First-principles data

crystal & space group & theory & result \\
\hline
intermetallic La3Ni7Cu2 & R-3m & DFT (r2SCAN) & interband imaginary permittivity ε″ at 0.5 eV 65; interband imaginary permittivity ε″ at 0.75 eV 46; interband imaginary permittivity ε″ at 1 eV 47; interband imaginary permittivity ε″ at 1.25 eV 42; interband imaginary permittivity ε″ at 1.5 eV 33; interband imaginary permittivity ε″ at 2 eV 23 \\
intermetallic Mn3Fe5 & Cmmm & DFT (r2SCAN) & interband imaginary permittivity ε″ at 0.5 eV 77; interband imaginary permittivity ε″ at 0.75 eV 64; interband imaginary permittivity ε″ at 1 eV 44; interband imaginary permittivity ε″ at 1.25 eV 37; interband imaginary permittivity ε″ at 1.5 eV 29; interband imaginary permittivity ε″ at 2 eV 26 \\
ScMg2Au4Zn & R-3m & DFT (r2SCAN) & interband imaginary permittivity ε″ at 0.5 eV 87; interband imaginary permittivity ε″ at 0.75 eV 66; interband imaginary permittivity ε″ at 1 eV 49; interband imaginary permittivity ε″ at 1.25 eV 32; interband imaginary permittivity ε″ at 1.5 eV 21; interband imaginary permittivity ε″ at 2 eV 14 \\
intermetallic MgIrCuZn & Pmmm & DFT (r2SCAN) & interband imaginary permittivity ε″ at 3 eV 14; interband imaginary permittivity ε″ at 5 eV 7.0 \\
intermetallic Rh3CuGa4 & I4/mmm & DFT (r2SCAN) & interband imaginary permittivity ε″ at 0.5 eV 73; interband imaginary permittivity ε″ at 0.75 eV 37; interband imaginary permittivity ε″ at 1 eV 32; interband imaginary permittivity ε″ at 1.25 eV 37; interband imaginary permittivity ε″ at 1.5 eV 32; interband imaginary permittivity ε″ at 2 eV 15 \\
SrCuAs2 & I4/mmm & DFT (r2SCAN) & interband imaginary permittivity ε″ at 3 eV 6.1; interband imaginary permittivity ε″ at 5 eV 8.0 \\
ordered Zr0.5Ti0.5NiCuAl & P-4m2 & DFT (r2SCAN) & interband imaginary permittivity ε″ at 0.5 eV 14; interband imaginary permittivity ε″ at 0.75 eV 50; interband imaginary permittivity ε″ at 1 eV 43; interband imaginary permittivity ε″ at 1.25 eV 30; interband imaginary permittivity ε″ at 1.5 eV 21; interband imaginary permittivity ε″ at 2 eV 13 \\
intermetallic La3NiPt2Sn3 & P-62m & DFT (r2SCAN) & interband imaginary permittivity ε″ at 3 eV 16; interband imaginary permittivity ε″ at 5 eV 8.7 \\
intermetallic Sr2Ag3Al & Cm & DFT (r2SCAN) & interband imaginary permittivity ε″ at 3 eV 5.6; interband imaginary permittivity ε″ at 5 eV 3.7 \\
intermetallic Y2Pt3Zn & P63/mmc & DFT (r2SCAN) & interband imaginary permittivity ε″ at 0.5 eV 48; interband imaginary permittivity ε″ at 0.75 eV 31; interband imaginary permittivity ε″ at 1 eV 29; interband imaginary permittivity ε″ at 1.25 eV 24; interband imaginary permittivity ε″ at 1.5 eV 22; interband imaginary permittivity ε″ at 2 eV 21 \\
La2CoInSn & P4/mmm & DFT (r2SCAN) & interband imaginary permittivity ε″ at 0.5 eV 40; interband imaginary permittivity ε″ at 0.75 eV 37; interband imaginary permittivity ε″ at 1 eV 43; interband imaginary permittivity ε″ at 1.25 eV 35; interband imaginary permittivity ε″ at 1.5 eV 21; interband imaginary permittivity ε″ at 2 eV 17 \\
intermetallic CaLaNi4Sn2 & P-6m2 & DFT (r2SCAN) & interband imaginary permittivity ε″ at 0.5 eV 33; interband imaginary permittivity ε″ at 0.75 eV 29; interband imaginary permittivity ε″ at 1 eV 13; interband imaginary permittivity ε″ at 1.25 eV 12; interband imaginary permittivity ε″ at 1.5 eV 14; interband imaginary permittivity ε″ at 2 eV 11 \\
intermetallic BaAu2Zn2In & P-3m1 & DFT (r2SCAN) & interband imaginary permittivity ε″ at 0.5 eV 41; interband imaginary permittivity ε″ at 0.75 eV 22; interband imaginary permittivity ε″ at 1 eV 21; interband imaginary permittivity ε″ at 1.25 eV 20; interband imaginary permittivity ε″ at 1.5 eV 16; interband imaginary permittivity ε″ at 2 eV 19 \\
Ti3Mn2Au & P4/mmm & DFT (r2SCAN) & interband imaginary permittivity ε″ at 3 eV 16; interband imaginary permittivity ε″ at 5 eV 8.9 \\
SrAgTe2 & I4/mmm & r²SCAN+rVV10 & interband imaginary permittivity ε″ at 0.5 eV 0.47; interband imaginary permittivity ε″ at 0.75 eV 2.7; interband imaginary permittivity ε″ at 1 eV 4.6; interband imaginary permittivity ε″ at 1.25 eV 2.3; interband imaginary permittivity ε″ at 1.5 eV 1.6; interband imaginary permittivity ε″ at 2 eV 1.5 \\
CrRuRhSi (chromium ruthenium rhodium silicide) & F-43m & DFT (r2SCAN) & interband imaginary permittivity ε″ at 0.5 eV 35; interband imaginary permittivity ε″ at 0.75 eV 17; interband imaginary permittivity ε″ at 1 eV 18; interband imaginary permittivity ε″ at 1.25 eV 18; interband imaginary permittivity ε″ at 1.5 eV 28; interband imaginary permittivity ε″ at 2 eV 28 \\
ScZrGe2 (scandium zirconium germanide) & Amm2 & DFT (r2SCAN) & interband imaginary permittivity ε″ at 3 eV 15; interband imaginary permittivity ε″ at 5 eV 12 \\
intermetallic Mo5Pt4 & I4/mmm & DFT (r2SCAN) & interband imaginary permittivity ε″ at 3 eV 24; interband imaginary permittivity ε″ at 5 eV 10 \\
intermetallic Fe3Co & I4/mmm & DFT (r2SCAN) & interband imaginary permittivity ε″ at 3 eV 16; interband imaginary permittivity ε″ at 5 eV 5.8 \\
Ti4AuGaN2 & P-6m2 & DFT (r2SCAN) & interband imaginary permittivity ε″ at 3 eV 14; interband imaginary permittivity ε″ at 5 eV 11 \\
AgSbTe & C2/m & r²SCAN+rVV10 & interband imaginary permittivity ε″ at 0.5 eV 62; interband imaginary permittivity ε″ at 0.75 eV 39; interband imaginary permittivity ε″ at 1 eV 37; interband imaginary permittivity ε″ at 1.25 eV 29; interband imaginary permittivity ε″ at 1.5 eV 26; interband imaginary permittivity ε″ at 2 eV 28 \\
intermetallic Sc3Mg2Cu3 & Immm & DFT (r2SCAN) & interband imaginary permittivity ε″ at 0.5 eV 63; interband imaginary permittivity ε″ at 0.75 eV 32; interband imaginary permittivity ε″ at 1 eV 22; interband imaginary permittivity ε″ at 1.25 eV 20; interband imaginary permittivity ε″ at 1.5 eV 18; interband imaginary permittivity ε″ at 2 eV 12 \\
intermetallic Zr4RhPt & I422 & DFT (r2SCAN) & interband imaginary permittivity ε″ at 0.5 eV 93; interband imaginary permittivity ε″ at 0.75 eV 71; interband imaginary permittivity ε″ at 1 eV 41; interband imaginary permittivity ε″ at 1.25 eV 35; interband imaginary permittivity ε″ at 1.5 eV 32; interband imaginary permittivity ε″ at 2 eV 23 \\
LaYRh4 & F-43m & DFT (r2SCAN) & interband imaginary permittivity ε″ at 0.5 eV 77; interband imaginary permittivity ε″ at 0.75 eV 71; interband imaginary permittivity ε″ at 1 eV 56; interband imaginary permittivity ε″ at 1.25 eV 54; interband imaginary permittivity ε″ at 1.5 eV 46; interband imaginary permittivity ε″ at 2 eV 25 \\